DFT results

Calculations on A15 V3Ni with SOGGA yield a cell volume per atom of 12.2 A^3/atom.
With MACE-MPA-0 (machine-learned potential), we obtain for the (100) surface of ScFeCo2Sb2 in Pmn21 (8.3 Å film) a specific surface energy of 1.10 J/m^2.
Calculations on a thin (101)-oriented layer of Nb2Pt (about 12 Å thick, with V for the outermost Nb) with r²SCAN yield a workfunction of 4.27 eV.
Calculations on Pb3Zr2TiO9 in Cm with HSE06 yield a calculated largest gap near EF of 3.769 eV and a calculated highest occupied to lowest unoccupied eigenvalue gap of 3.769 eV.
With r²SCAN, we obtain for a vanadium dopant on a Mo site in TiMoSi in Pnma (1 in 8) a lattice parameter a of 6.706 Å, a lattice constant b of 3.345 Å, a length of lattice vector c of 8.035 Å, an average bond length at the dopant site (10 nearest neighbors) of 2.687 Å and a volume change per atom of -0.703 %.
Calculations on a neutral Te_i center in W2TiMoTe8 in Pmm2 (24-atom cell) with r²SCAN+rVV10 yield an average DOS within approximately ±0.4 eV of the Fermi level of 0.244 states/eV per atom.
Calculations on a (11-20)-oriented surface of Ba2Zn2SiSn in P-6m2 (9.0 Å film) with r²SCAN yield an EA of 2.91 eV.
Calculations on a P_O center in SrLa2O4 in Fd-3m (1 in 16) with HSE06 yield a calculated largest gap near EF of 1.853 eV, a calculated highest occupied to lowest unoccupied eigenvalue gap of 1.280 eV and a total magnetization of the cell of 1 μB.
Calculations on a (11-20)-oriented surface of MgLa3Al2 in P-3m1 (8.0 Å film) with HSE06 yield an average DOS within approximately ±0.2 eV of the Fermi level of 0.754 states/eV per atom.
Calculations on a (100)-oriented surface of Mg3IrCu in Cmcm (4.4 Å film) with GGA-PBEsol (remark: doubtful) yield an average DOS within approximately ±0.2 eV of the Fermi level of 0.587 states/eV per atom.
With HSE06, we obtain for a Sn_Pb center in PbTi3O7 in P21/m (1 in 4) a calculated largest gap near EF of 2.696 eV and a calculated highest occupied to lowest unoccupied eigenvalue gap of 2.696 eV.
Calculations on Bi substituting for Ge in chalcopyrite ZnGeP2 in I-42d (1 in 16) with GGA-PBEsol yield a calculated largest gap near EF of 0.364 eV and a calculated highest occupied to lowest unoccupied eigenvalue gap of 0.000 eV. In the lab, undoped ZnGeP2 (I-42d) shows a band gap of 2.2 eV.